Relaxed structures from a DFT study of these cases:
- tricarbonyl(trimethylenemethane)ruthenium adsorbed on a full inhibitor layer of (dimethylamino)trimethylsilane (bound by SiMe3(NMe2) + H* → SiC3H9* + C2H7N; 3.1 per nm²) on hydroxylated monoclinic HfO2(-111), with 2.3 terminal OH and 2.3 bridging OH per nm²
- the reaction Ru(tmm)(CO)3 → RuC7H6O3* (in which the surface's O-H bond parts; Ru(tmm)(CO)3 = tricarbonyl(trimethylenemethane)ruthenium) at a full inhibitor layer of (dimethylamino)trimethylsilane (bound by SiMe3(NMe2) + H* → SiC3H9* + C2H7N; 3.1 per nm²) on hydroxylated monoclinic HfO2(-111), with 2.3 terminal OH and 2.3 bridging OH per nm²
- the reaction Ru(tmm)(CO)3 → Ru(tmm)(CO)2* + CO (Ru(tmm)(CO)3 = tricarbonyl(trimethylenemethane)ruthenium) at a full inhibitor layer of (dimethylamino)trimethylsilane (bound by SiMe3(NMe2) + H* → SiC3H9* + C2H7N; 3.1 per nm²) on hydroxylated monoclinic HfO2(-111), with 2.3 terminal OH and 2.3 bridging OH per nm²
- tricarbonyl(trimethylenemethane)ruthenium adsorbed on a full inhibitor layer of (dimethylamino)trimethylsilane (bound by SiMe3(NMe2) + H* → SiC3H9* + C2H7N; 3.1 per nm²), less one molecule per cell, on hydroxylated monoclinic HfO2(-111), with 2.3 terminal OH and 2.3 bridging OH per nm²
- the reaction Ru(tmm)(CO)3 → RuC7H6O3* (in which the surface's O-H bond parts; Ru(tmm)(CO)3 = tricarbonyl(trimethylenemethane)ruthenium) at a full inhibitor layer of (dimethylamino)trimethylsilane (bound by SiMe3(NMe2) + H* → SiC3H9* + C2H7N; 3.1 per nm²), less one molecule per cell, on hydroxylated monoclinic HfO2(-111), with 2.3 terminal OH and 2.3 bridging OH per nm²
- the reaction Ru(tmm)(CO)3 → Ru(tmm)(CO)2* + CO (Ru(tmm)(CO)3 = tricarbonyl(trimethylenemethane)ruthenium) at a full inhibitor layer of (dimethylamino)trimethylsilane (bound by SiMe3(NMe2) + H* → SiC3H9* + C2H7N; 3.1 per nm²), less one molecule per cell, on hydroxylated monoclinic HfO2(-111), with 2.3 terminal OH and 2.3 bridging OH per nm²

They can include metastable forms and reference structures, such as a clean host or a free molecule. Learned potentials proposed many of the starting structures, and made any amorphous part.

A slab (C12H44Hf36O78Si4), relaxed in r2SCAN+rVV10 with the first 45 atoms held:
174
Lattice="11.8704 0 0 -4.9449 11.0328 0 0 0 27.5" pbc="T T F"
H 5.751 0.775 6.004
H 0.148 4.439 6
H 6.411 8.122 6.001
O 6.536 0.742 6.556
O 0.933 4.409 6.553
O 7.196 8.091 6.554
H 7.313 2.317 6.789
H 1.708 5.995 6.787
H -3.897 9.674 6.787
O 7.827 3.063 7.194
O 2.221 6.74 7.193
O -3.384 10.418 7.194
O 10.59 0.437 7.717
O 4.985 4.115 7.717
O -0.62 7.793 7.717
O 4.18 0.523 7.891
O -1.425 4.201 7.891
O 4.84 7.878 7.891
O 1.743 1.992 8.309
Hf 9.5 2.307 8.263
O 8.008 5.67 8.308
Hf 3.895 5.984 8.263
O 2.403 9.348 8.307
Hf -1.71 9.662 8.263
Hf 6.26 0.164 8.485
O 8.253 0.694 8.528
Hf 3.756 2.563 8.468
Hf 0.655 3.841 8.484
O 2.648 4.372 8.528
Hf -1.849 6.241 8.467
Hf 6.92 7.519 8.484
O -2.957 8.05 8.527
Hf 4.416 9.918 8.467
Hf 0.508 0.409 8.787
Hf 6.774 4.087 8.787
Hf 1.168 7.764 8.787
O 5.817 2.115 9.188
O 0.213 5.793 9.187
O 6.478 9.47 9.187
O -0.555 2.245 9.378
O 5.71 5.923 9.378
O 0.105 9.6 9.378
O 8.502 3.201 9.728
O 2.897 6.879 9.728
O -2.708 10.556 9.728
O 3.71 2.802 10.433
O -1.899 6.481 10.438
O 4.379 10.151 10.429
O 6.622 0.156 10.783
O 1.017 3.839 10.782
O 7.291 7.515 10.795
O 6.472 3.983 10.943
O 0.858 7.655 10.945
O 0.206 0.299 10.951
Hf 5.489 1.981 11.29
Hf -0.117 5.66 11.293
Hf 6.164 9.329 11.295
Hf -0.261 2.292 11.54
O -1.394 4.088 11.54
Hf 5.998 5.974 11.544
O 4.876 7.765 11.54
O 4.214 0.416 11.553
Hf 0.389 9.645 11.551
O 9.648 1.672 11.735
Hf 8.514 3.497 11.747
O 4.036 5.362 11.717
Hf 2.905 7.172 11.747
O -1.576 9.03 11.724
Hf -2.697 10.849 11.752
Hf 8.365 0.112 11.979
Hf 2.751 3.813 12.001
Hf -2.85 7.476 12.026
O 1.788 1.81 12.329
O 8.032 5.479 12.347
O 2.431 9.156 12.324
O 7.236 1.951 12.508
O 1.626 5.635 12.513
O -3.972 9.309 12.54
O 4.534 2.968 12.854
O -1.1 6.582 12.881
O 5.164 10.23 12.867
O -0.197 2.733 13.541
O 6.056 6.393 13.569
O 0.415 10.018 13.563
O 8.834 3.543 13.892
O 3.258 7.215 13.899
O -2.336 10.922 13.907
O 8.044 0 14.079
O 2.434 3.702 14.119
O -3.181 7.374 14.151
Hf 2.156 9.061 14.45
Hf 1.516 1.716 14.454
Hf 7.764 5.375 14.478
O 0.207 0.169 14.639
O 5.627 1.403 14.848
Hf 7.623 1.934 14.784
Hf 4.517 3.223 14.807
Hf 2.042 5.688 14.842
Hf -1.098 6.901 14.839
O 0.892 7.505 14.768
Hf 5.177 10.585 14.81
O 6.543 3.767 14.926
Hf -3.56 9.397 14.853
Hf -1.243 3.497 15.029
O 0.069 5.101 15.017
Hf 5.027 7.175 15.069
O 6.36 8.801 15.104
Hf -0.584 10.84 15.087
O 9.727 1.587 15.293
O 4.13 5.239 15.322
O -1.478 8.898 15.326
O -2.356 5.311 15.546
O 3.926 9.007 15.513
O 3.269 1.702 15.571
O 0.404 2.591 16.085
O 6.674 6.213 16.108
O 1.149 10.025 16.081
H 1.656 10.758 16.491
H 0.913 3.113 16.713
O -3.384 10.11 16.735
O 7.51 1.386 16.752
O 2.066 5.993 16.823
H -0.619 7.72 17.179
H 10.634 0.134 17.348
H -1.07 5.979 17.376
H 9.082 3.724 17.5
H 6.25 3.403 17.611
H 4.321 10.03 17.612
H 4.354 0.527 17.67
H 10.556 2.75 17.75
H 4.645 4.189 17.65
Si 6.395 5.91 17.715
H 4.175 7.091 17.656
C -0.528 6.824 17.809
Si 8.535 1.348 18.027
H 2.075 2.066 18.043
C 5.668 4.222 18.042
H 5.516 8.216 18.005
H -0.477 9.804 17.978
C 4.803 10.947 17.962
C 9.541 2.939 18.111
H 2.118 8.786 18.117
Si 1.274 6.459 18.169
C 5.136 7.205 18.175
Si -2.869 10.632 18.19
H 8.433 7.107 18.272
C -0.993 10.722 18.259
H 0.455 1.5 18.506
C 1.524 1.331 18.636
H 8.674 5.393 18.581
C 7.958 6.207 18.665
H -1.056 7.079 18.732
C 1.934 8.05 18.904
H 5.192 10.736 18.963
H 9.633 3.343 19.123
H 5.604 4.05 19.121
H 0.836 4.184 19.083
H 4.888 7.127 19.237
H -0.692 10.954 19.287
C 1.364 5.079 19.426
H 7.384 9.2 19.438
H 6.984 0.168 19.537
H 2.847 7.932 19.486
C 7.514 1.124 19.575
H 2.402 4.79 19.617
H 1.171 8.47 19.568
C -3.449 9.515 19.576
H 1.77 1.513 19.686
H 6.767 1.913 19.683
H 7.75 6.371 19.725
H -2.84 8.616 19.672
H 0.919 5.376 20.379
H 8.14 1.122 20.471
H -3.388 10.054 20.525

A slab (C19H50Hf36O81RuSi4), relaxed in r2SCAN+rVV10 with the first 45 atoms held:
191
Lattice="11.8704 0 0 -4.9449 11.0328 0 0 0 32.5" pbc="T T F"
H 5.751 0.775 6.004
H 0.148 4.439 6
H 6.411 8.122 6.001
O 6.536 0.742 6.556
O 0.933 4.409 6.553
O 7.196 8.091 6.554
H 7.313 2.317 6.789
H 1.708 5.995 6.787
H -3.897 9.674 6.787
O 7.827 3.063 7.194
O 2.221 6.74 7.193
O -3.384 10.418 7.194
O 10.59 0.437 7.717
O 4.985 4.115 7.717
O -0.62 7.793 7.717
O 4.18 0.523 7.891
O -1.425 4.201 7.891
O 4.84 7.878 7.891
O 1.743 1.992 8.309
Hf 9.5 2.307 8.263
O 8.008 5.67 8.308
Hf 3.895 5.984 8.263
O 2.403 9.348 8.307
Hf -1.71 9.662 8.263
Hf 6.26 0.164 8.485
O 8.253 0.694 8.528
Hf 3.756 2.563 8.468
Hf 0.655 3.841 8.484
O 2.648 4.372 8.528
Hf -1.849 6.241 8.467
Hf 6.92 7.519 8.484
O -2.957 8.05 8.527
Hf 4.416 9.918 8.467
Hf 0.508 0.409 8.787
Hf 6.774 4.087 8.787
Hf 1.168 7.764 8.787
O 5.817 2.115 9.188
O 0.213 5.793 9.187
O 6.478 9.47 9.187
O -0.555 2.245 9.378
O 5.71 5.923 9.378
O 0.105 9.6 9.378
O 8.502 3.201 9.729
O 2.897 6.879 9.728
O -2.708 10.556 9.728
O 3.702 2.757 10.436
O -1.897 6.472 10.435
O 4.354 10.118 10.429
O 6.611 0.147 10.8
O 1.012 3.827 10.794
O 7.277 7.51 10.778
O 0.196 0.298 10.93
O 6.468 3.969 10.944
O 0.869 7.666 10.948
Hf 5.485 1.97 11.291
Hf -0.118 5.671 11.302
Hf 6.165 9.327 11.286
Hf -0.271 2.272 11.534
Hf 5.995 5.965 11.528
O 4.236 0.402 11.647
O -1.384 4.095 11.586
O 4.875 7.771 11.586
Hf 0.4 9.64 11.625
O 9.612 1.677 11.673
Hf 8.521 3.502 11.729
O 4.024 5.352 11.693
O -1.561 9.041 11.718
Hf 2.901 7.18 11.752
Hf -2.693 10.834 11.759
Hf 8.363 0.094 11.975
Hf 2.754 3.796 11.984
Hf -2.852 7.494 12.005
O 1.776 1.774 12.334
O 8.049 5.485 12.311
O 2.421 9.147 12.378
O 7.23 1.944 12.531
O 1.635 5.637 12.509
O -3.967 9.318 12.48
O 5.201 10.34 12.826
O 4.541 2.944 12.858
O -1.059 6.688 12.857
O -0.289 2.536 13.55
O 6.027 6.299 13.532
O 0.43 9.94 13.71
O 8.824 3.536 13.866
O 3.201 7.225 13.931
O -2.392 10.863 13.986
O 2.399 3.647 14.058
O -3.19 7.372 14.103
O 3.074 11.009 14.083
Hf 7.734 5.371 14.429
Hf 1.483 1.67 14.461
Hf 2.145 9.023 14.572
Hf 7.618 1.938 14.679
O -0.007 5.056 14.747
O 6.292 8.732 14.746
Hf 4.499 3.214 14.808
Hf 2.001 5.585 14.802
Hf -1.109 6.912 14.831
Hf 5.168 10.572 14.776
O 0.218 0.121 14.936
O 6.524 3.749 14.852
Hf -3.614 9.3 14.919
O 5.669 1.361 14.974
Hf -1.257 3.489 15.005
Hf 5.009 7.179 15.007
O 0.928 7.418 15.008
O 4.088 5.223 15.232
Hf -0.639 10.846 15.209
O 9.612 1.569 15.338
O -1.515 8.889 15.426
O 3.255 1.696 15.535
O -2.37 5.357 15.465
O 3.979 9.042 15.508
O 0.454 2.69 16.029
O 6.625 6.174 16.04
H 1.014 3.384 16.438
O 1.421 9.772 16.458
O 1.857 5.016 16.74
O 7.423 1.847 16.908
O -3.911 9.222 16.862
H 9.272 4.168 17.069
H -0.95 5.796 17.079
H 6.572 1.451 17.155
H -1.244 2.97 17.322
H 3.922 7.166 17.346
O -0.19 10.905 17.32
H 5.735 3.472 17.395
H 10.161 0.473 17.495
H 4.197 4.395 17.451
H -0.077 7.317 17.49
H 5.328 8.275 17.46
Si 6.122 5.919 17.601
C 0.899 10.247 17.588
C 9.71 3.412 17.723
H 0.606 1.077 17.767
C -0.365 6.318 17.839
C 4.909 7.325 17.802
H 2.355 0.9 17.856
C 5.206 4.306 17.862
Si 8.519 2.079 18.199
Si 1.172 5.308 18.207
C 1.413 0.602 18.324
C 9.494 0.522 18.361
H 8.027 7.126 18.372
Si -3.739 9.799 18.39
H 3.917 10.666 18.402
H 8.383 5.424 18.467
H 10.028 3.96 18.612
H -1.403 9.11 18.584
H 0.277 2.951 18.671
C 7.611 6.164 18.663
H -1.031 6.452 18.688
H 5.109 4.056 18.921
H 4.675 7.468 18.856
H 2.508 7.21 19.087
H 5.727 9.552 19.118
H 10.141 0.543 19.238
C 0.81 3.751 19.169
C -2.286 9.034 19.212
H 1.421 1.006 19.338
H 7.313 3.848 19.305
H 3.315 5.641 19.318
C 2.358 6.163 19.332
H 1.763 3.336 19.51
H -2.438 7.991 19.477
C 6.71 9.4 19.544
C 7.551 2.827 19.589
H 7.407 6.173 19.735
H 6.631 2.303 19.831
H 6.763 8.378 19.92
Ru 1.253 10.014 19.91
C 4.817 0.243 20.048
H 0.249 4.037 20.065
C 0.317 8.407 20.096
H 4.094 9.258 20.108
H -2.084 9.569 20.142
O 4.041 1.064 20.279
H 1.971 6.113 20.351
H 6.797 10.063 20.411
H 8.589 0.626 20.537
H 8.167 2.881 20.488
O -0.145 7.463 20.579
C 3.186 9.019 20.643
C 7.675 0.332 21.023
H 3.088 7.991 20.962
C 2.628 10.026 21.484
H 7.187 1.096 21.614
C 1.394 9.728 22.115
H 1.184 8.715 22.432
H 0.89 10.51 22.67

A slab (C16H42Hf36O81RuSi3), relaxed in r2SCAN+rVV10 with the first 45 atoms held:
179
Lattice="11.8704 0 0 -4.9449 11.0328 0 0 0 32.5" pbc="T T F"
H 5.751 0.775 6.004
H 0.148 4.439 6
H 6.411 8.122 6.001
O 6.536 0.742 6.556
O 0.933 4.409 6.553
O 7.196 8.091 6.554
H 7.313 2.317 6.789
H 1.708 5.995 6.787
H -3.897 9.674 6.787
O 7.827 3.063 7.194
O 2.221 6.74 7.193
O -3.384 10.418 7.194
O 10.59 0.437 7.717
O 4.985 4.115 7.717
O -0.62 7.793 7.717
O 4.18 0.523 7.891
O -1.425 4.201 7.891
O 4.84 7.878 7.891
O 1.743 1.992 8.309
Hf 9.5 2.307 8.263
O 8.008 5.67 8.308
Hf 3.895 5.984 8.263
O 2.403 9.348 8.307
Hf -1.71 9.662 8.263
Hf 6.26 0.164 8.485
O 8.253 0.694 8.528
Hf 3.756 2.563 8.468
Hf 0.655 3.841 8.484
O 2.648 4.372 8.528
Hf -1.849 6.241 8.467
Hf 6.92 7.519 8.484
O -2.957 8.05 8.527
Hf 4.416 9.918 8.467
Hf 0.508 0.409 8.787
Hf 6.774 4.087 8.787
Hf 1.168 7.764 8.787
O 5.817 2.115 9.188
O 0.213 5.793 9.187
O 6.478 9.47 9.187
O -0.555 2.245 9.378
O 5.71 5.923 9.378
O 0.105 9.6 9.378
O 8.502 3.201 9.729
O 2.897 6.879 9.728
O -2.708 10.556 9.728
O 3.704 2.792 10.439
O -1.901 6.467 10.437
O 4.367 10.131 10.431
O 6.616 0.155 10.784
O 1.017 3.832 10.79
O 7.282 7.504 10.793
O 0.208 0.301 10.944
O 6.471 3.981 10.944
O 0.861 7.652 10.944
Hf 5.483 1.985 11.302
Hf -0.114 5.658 11.297
Hf 6.159 9.327 11.294
Hf -0.263 2.287 11.537
Hf 0.392 9.64 11.54
O 4.215 0.415 11.581
O -1.387 4.089 11.576
Hf 5.997 5.964 11.558
O 4.882 7.766 11.592
O 9.636 1.678 11.693
Hf 8.512 3.492 11.744
O 4.027 5.358 11.694
Hf 2.907 7.164 11.75
O -1.578 9.03 11.702
Hf -2.698 10.841 11.75
Hf 8.363 0.121 11.976
Hf 2.76 3.804 12.01
Hf -2.849 7.474 12.011
O 1.785 1.799 12.344
O 8.041 5.475 12.348
O 2.438 9.148 12.33
O 7.233 1.953 12.507
O 1.629 5.628 12.518
O -3.976 9.303 12.517
O 5.202 10.314 12.849
O 4.54 2.985 12.873
O -1.082 6.622 12.868
O -0.235 2.632 13.555
O 6.012 6.274 13.59
O 0.411 9.976 13.553
O 8.82 3.514 13.895
O 3.234 7.197 13.917
O -2.386 10.885 13.912
O 8.036 0 14.069
O 2.424 3.681 14.131
O -3.185 7.352 14.134
Hf 1.498 1.691 14.463
Hf 7.75 5.347 14.471
Hf 2.143 9.049 14.454
O 5.617 1.392 14.804
Hf 7.609 1.925 14.798
Hf 2.028 5.651 14.841
Hf -1.104 6.888 14.832
Hf -3.584 9.332 14.849
Hf 5.167 10.575 14.801
O 0.236 0.139 14.877
Hf 4.506 3.21 14.852
O 0.037 5.08 14.904
O 0.899 7.483 14.857
O 6.304 8.756 14.907
Hf -1.258 3.476 15.027
O 6.538 3.766 14.993
Hf 5.005 7.165 15.086
Hf -0.588 10.828 15.05
O 9.712 1.572 15.341
O -1.495 8.912 15.321
O 4.118 5.228 15.355
O -2.357 5.296 15.538
O 3.915 9.029 15.49
O 3.248 1.647 15.553
O 0.432 2.667 16.111
O 6.758 6.327 16.112
O 1.117 10.028 16.088
H 1.623 10.782 16.47
H 0.957 3.326 16.584
H 7.274 7.011 16.56
O 7.444 1.33 16.743
O 1.927 5.678 16.847
O -3.688 9.381 16.855
H -0.475 7.716 17.113
H -1.257 6.081 17.279
O 4.853 3.104 17.433
O 4.592 7.264 17.535
H 5.354 10.698 17.497
H 3.705 0.36 17.592
H 9.153 3.532 17.665
C -0.589 6.818 17.735
H 0.799 1.245 17.844
H 3.848 9.799 17.773
H 10.517 2.401 17.855
H -0.701 9.703 17.853
Si 8.375 1.204 18.079
C 4.438 10.655 18.101
C 9.531 2.676 18.236
Si 1.098 6.138 18.169
C -1.366 10.489 18.209
C 5.112 3.84 18.276
C 4.881 6.492 18.342
Si -3.187 10.022 18.268
H 2.027 8.406 18.381
H -1.11 7.164 18.631
C 0.887 0.584 18.708
H 0.132 3.958 18.837
O 8.432 5.618 18.764
C 7.335 5.446 19.021
H -0.112 0.43 19.114
C 1.89 7.574 19.08
H 4.777 10.45 19.122
H -1.018 10.785 19.204
H 9.66 3.021 19.266
H 1.817 4.074 19.336
C 0.882 4.633 19.26
H 6.59 0.201 19.455
H 1.473 1.108 19.47
C 7.221 1.09 19.549
H 6.565 1.96 19.605
Ru 5.514 5.195 19.553
H 2.85 7.371 19.553
H -2.884 7.926 19.621
H 7.318 8.5 19.65
C -3.505 8.82 19.668
H 1.2 7.916 19.859
H 0.553 4.887 20.272
H 7.767 1.018 20.493
H -3.327 9.307 20.631
H 3.414 3.92 21.016
C 3.828 4.921 21.018
H 3.112 5.732 21.015
H 5.651 3.032 21.428
C 6.031 4.046 21.424
C 5.666 6.431 21.419
H 4.999 7.285 21.416
C 5.114 5.126 21.604
H 7.062 4.17 21.732
H 6.685 6.623 21.729

A slab (C16H42Hf36O81RuSi3), relaxed in r2SCAN+rVV10 with the first 45 atoms held:
179
Lattice="11.8704 0 0 -4.9449 11.0328 0 0 0 32.5" pbc="T T F"
H 5.751 0.775 6.004
H 0.148 4.439 6
H 6.411 8.122 6.001
O 6.536 0.742 6.556
O 0.933 4.409 6.553
O 7.196 8.091 6.554
H 7.313 2.317 6.789
H 1.708 5.995 6.787
H -3.897 9.674 6.787
O 7.827 3.063 7.194
O 2.221 6.74 7.193
O -3.384 10.418 7.194
O 10.59 0.437 7.717
O 4.985 4.115 7.717
O -0.62 7.793 7.717
O 4.18 0.523 7.891
O -1.425 4.201 7.891
O 4.84 7.878 7.891
O 1.743 1.992 8.309
Hf 9.5 2.307 8.263
O 8.008 5.67 8.308
Hf 3.895 5.984 8.263
O 2.403 9.348 8.307
Hf -1.71 9.662 8.263
Hf 6.26 0.164 8.485
O 8.253 0.694 8.528
Hf 3.756 2.563 8.468
Hf 0.655 3.841 8.484
O 2.648 4.372 8.528
Hf -1.849 6.241 8.467
Hf 6.92 7.519 8.484
O -2.957 8.05 8.527
Hf 4.416 9.918 8.467
Hf 0.508 0.409 8.787
Hf 6.774 4.087 8.787
Hf 1.168 7.764 8.787
O 5.817 2.115 9.188
O 0.213 5.793 9.187
O 6.478 9.47 9.187
O -0.555 2.245 9.378
O 5.71 5.923 9.378
O 0.105 9.6 9.378
O 8.502 3.201 9.729
O 2.897 6.879 9.728
O -2.708 10.556 9.728
O 3.706 2.796 10.439
O -1.9 6.471 10.437
O 4.37 10.135 10.43
O 6.618 0.156 10.784
O 1.019 3.834 10.788
O 7.283 7.507 10.794
O 0.208 0.301 10.946
O 6.471 3.982 10.945
O 0.86 7.652 10.944
Hf 5.483 1.986 11.302
Hf -0.113 5.658 11.294
Hf 6.16 9.327 11.293
Hf -0.261 2.289 11.536
Hf 0.392 9.641 11.54
O 4.215 0.416 11.572
O -1.389 4.09 11.564
Hf 5.997 5.967 11.557
O 4.881 7.765 11.579
O 9.64 1.675 11.705
Hf 8.513 3.493 11.743
O 4.029 5.358 11.7
O -1.578 9.032 11.707
Hf -2.698 10.845 11.749
Hf 2.907 7.164 11.751
Hf 8.364 0.117 11.976
Hf 2.759 3.806 12.011
Hf -2.849 7.475 12.014
O 1.786 1.803 12.341
O 8.04 5.476 12.346
O 2.437 9.147 12.329
O 7.234 1.953 12.508
O 1.628 5.628 12.519
O -3.976 9.306 12.522
O 4.539 2.981 12.876
O -1.086 6.614 12.869
O 5.189 10.284 12.854
O -0.223 2.666 13.548
O 6.019 6.301 13.59
O 0.415 9.987 13.552
O 8.824 3.52 13.891
O 3.239 7.199 13.916
O -2.371 10.898 13.906
O 8.036 0 14.069
O 2.43 3.687 14.136
O -3.186 7.359 14.14
Hf 1.501 1.701 14.461
Hf 7.755 5.351 14.468
Hf 2.145 9.051 14.454
O 0.222 0.154 14.79
O 5.62 1.395 14.811
Hf 7.611 1.925 14.791
Hf 2.031 5.658 14.846
Hf -1.102 6.892 14.83
O 0.901 7.486 14.846
Hf -3.574 9.358 14.84
Hf 5.166 10.578 14.803
Hf 4.508 3.211 14.856
O 0.042 5.085 14.925
Hf -1.254 3.482 15.024
O 6.542 3.769 14.983
O 6.322 8.767 14.983
Hf 5.009 7.167 15.093
Hf -0.584 10.83 15.052
O 9.714 1.576 15.326
O -1.487 8.91 15.31
O 4.125 5.233 15.359
O -2.358 5.303 15.538
O 3.915 9.027 15.494
O 3.251 1.65 15.564
O 0.419 2.649 16.107
O 6.751 6.305 16.119
O 1.117 10.026 16.089
H 1.629 10.777 16.471
H 0.939 3.299 16.598
H 7.272 6.979 16.571
O 7.462 1.309 16.735
O -3.588 9.64 16.823
O 1.939 5.71 16.853
H -0.483 7.734 17.105
H -1.244 6.092 17.288
O 4.897 3.108 17.431
H 5.472 10.833 17.424
H 9.064 3.593 17.631
O 4.598 7.262 17.555
H 3.967 0.33 17.73
C -0.586 6.842 17.736
H 10.487 2.532 17.771
H 4.041 9.836 17.782
H -0.627 9.637 18.007
Si 8.42 1.224 18.054
H 1.583 1.604 18.071
C 4.583 10.739 18.065
C 9.501 2.755 18.186
Si 1.106 6.172 18.171
C 5.155 3.839 18.28
Si -3.099 10.194 18.272
C -1.24 10.477 18.328
C 4.885 6.487 18.36
H 2.095 8.421 18.378
H 0.066 0.916 18.64
H -1.109 7.189 18.631
C 1.15 0.838 18.717
H 0.134 3.997 18.846
O 8.448 5.689 18.805
C 7.352 5.486 19.052
C 1.908 7.604 19.082
H 4.981 10.583 19.074
H 9.651 3.104 19.21
C 0.879 4.676 19.271
H -0.938 10.736 19.349
H 1.81 4.114 19.368
H 6.747 0.101 19.475
C 7.295 1.047 19.539
H -3.059 8.037 19.531
H 7.194 8.741 19.505
H 6.558 1.851 19.571
Ru 5.536 5.192 19.567
H 2.845 7.374 19.588
C -3.611 8.975 19.599
H 1.432 1.074 19.748
H 1.207 7.977 19.835
H 0.535 4.942 20.275
H 7.847 1.053 20.483
H -3.449 9.389 20.598
H 3.453 3.863 21.008
C 3.845 4.873 21.019
H 3.112 5.669 21.016
H 5.708 3.021 21.432
C 6.065 4.043 21.435
C 5.646 6.421 21.441
H 4.96 7.259 21.438
C 5.123 5.102 21.615
H 7.089 4.191 21.754
H 6.659 6.634 21.76

A slab (C9H36Hf36O78Si3), relaxed in r2SCAN+rVV10 with the first 45 atoms held:
162
Lattice="11.8704 0 0 -4.9449 11.0328 0 0 0 27.5" pbc="T T F"
H 5.751 0.775 6.004
H 0.148 4.439 6
H 6.411 8.122 6.001
O 6.536 0.742 6.556
O 0.933 4.409 6.553
O 7.196 8.091 6.554
H 7.313 2.317 6.789
H 1.708 5.995 6.787
H -3.897 9.674 6.787
O 7.827 3.063 7.194
O 2.221 6.74 7.193
O -3.384 10.418 7.194
O 10.59 0.437 7.717
O 4.985 4.115 7.717
O -0.62 7.793 7.717
O 4.18 0.523 7.891
O -1.425 4.201 7.891
O 4.84 7.878 7.891
O 1.743 1.992 8.309
Hf 9.5 2.307 8.263
O 8.008 5.67 8.308
Hf 3.895 5.984 8.263
O 2.403 9.348 8.307
Hf -1.71 9.662 8.263
Hf 6.26 0.164 8.485
O 8.253 0.694 8.528
Hf 3.756 2.563 8.468
Hf 0.655 3.841 8.484
O 2.648 4.372 8.528
Hf -1.849 6.241 8.467
Hf 6.92 7.519 8.484
O -2.957 8.05 8.527
Hf 4.416 9.918 8.467
Hf 0.508 0.409 8.787
Hf 6.774 4.087 8.787
Hf 1.168 7.764 8.787
O 5.817 2.115 9.188
O 0.213 5.793 9.187
O 6.478 9.47 9.187
O -0.555 2.245 9.378
O 5.71 5.923 9.378
O 0.105 9.6 9.378
O 8.502 3.201 9.728
O 2.897 6.879 9.728
O -2.708 10.556 9.728
O 3.706 2.78 10.434
O -1.906 6.466 10.438
O 4.367 10.137 10.432
O 6.618 0.148 10.79
O 1.011 3.831 10.784
O 7.282 7.505 10.789
O 0.204 0.298 10.947
O 6.476 3.981 10.941
O 0.862 7.656 10.94
Hf 5.493 1.976 11.296
Hf -0.121 5.662 11.297
Hf 6.159 9.329 11.294
Hf -0.262 2.283 11.544
Hf 6.002 5.963 11.54
O 4.222 0.415 11.598
O -1.389 4.092 11.586
O 4.881 7.764 11.579
Hf 0.388 9.637 11.554
O 9.637 1.673 11.712
Hf 8.514 3.492 11.748
O 4.031 5.36 11.693
Hf 2.907 7.17 11.745
O -1.583 9.038 11.692
Hf -2.7 10.845 11.754
Hf 8.361 0.111 11.99
Hf 2.757 3.804 11.982
Hf -2.853 7.483 12.017
O 1.787 1.799 12.341
O 2.43 9.145 12.347
O 8.044 5.474 12.356
O 7.237 1.951 12.508
O 1.63 5.631 12.501
O -3.974 9.304 12.516
O 4.556 2.999 12.848
O -1.071 6.673 12.859
O 5.173 10.271 12.86
O -0.237 2.628 13.552
O 6.038 6.308 13.567
O 0.396 9.928 13.582
O 8.802 3.538 13.916
O 3.22 7.189 13.907
O -2.366 10.894 13.926
O 2.439 3.674 14.088
O -3.192 7.348 14.144
O 3.083 11.017 14.093
Hf 1.491 1.698 14.474
Hf 7.765 5.37 14.488
Hf 2.143 9.031 14.482
O 0.204 0.153 14.745
O 5.609 1.388 14.774
Hf 7.607 1.929 14.808
Hf 4.506 3.209 14.807
O 0.005 5.07 14.758
Hf 2.007 5.609 14.811
Hf -1.103 6.885 14.828
Hf 5.162 10.569 14.81
Hf -3.582 9.356 14.866
Hf -1.251 3.48 15.029
O 6.526 3.778 15.025
Hf 5.01 7.159 15.035
O 0.928 7.447 14.984
O 6.322 8.757 14.962
Hf -0.591 10.821 15.077
O 9.704 1.564 15.326
O -1.484 8.883 15.343
O 4.104 5.245 15.377
O 3.917 8.994 15.539
O 3.27 1.682 15.569
O -2.343 5.321 15.571
O 0.44 2.698 16.097
O 6.632 6.287 16.145
O 1.135 10.044 16.099
H 0.964 3.419 16.505
H 1.637 10.787 16.499
H 6.363 5.553 16.708
O 7.419 1.441 16.757
O 1.767 5.166 16.758
O -3.569 9.822 16.778
H -0.305 7.499 17.362
H 5.344 11.016 17.591
H 3.918 0.41 17.742
H 10.381 2.764 17.742
H 2.558 8.026 17.745
H 8.945 3.833 17.773
H -1.071 5.929 17.771
H -0.626 9.701 17.866
H 3.879 10.04 17.864
Si 8.319 1.432 18.126
C -0.309 6.656 18.067
H 1.101 1.453 18.213
C 9.418 2.955 18.229
Si 1.4 5.887 18.176
C 4.434 10.919 18.198
Si -3.07 10.147 18.294
C -1.227 10.507 18.287
H 3.664 6.861 18.497
C 2.639 7.247 18.51
C 1.057 0.655 18.959
H -0.626 7.076 19.026
H -3.005 7.766 18.957
H 0.009 0.501 19.219
H 4.774 10.719 19.218
H 9.647 3.223 19.264
H 0.688 3.813 19.329
H -0.862 10.687 19.303
H 7.334 8.513 19.408
C -3.455 8.671 19.37
H 6.523 0.499 19.535
H 6.452 2.26 19.532
C 1.423 4.6 19.524
H 2.48 7.727 19.479
C 7.133 1.406 19.567
H 2.403 4.121 19.589
H 1.574 1.005 19.857
H -3.098 8.796 20.395
H 7.651 1.427 20.529
H 1.195 5.031 20.502
